{"compound": "grain-boundary diffusion of Cu in the fcc Rh Σ5 (001) twist boundary", "method": "r2SCAN meta-GGA", "remark": "this method missed its lab check; may depend on the cell's width", "activation energy in the easiest direction minus the bulk's [eV]": -1.64, "activation energy in the easiest direction minus the bulk's, plus the segregation energy [eV]": -1.85}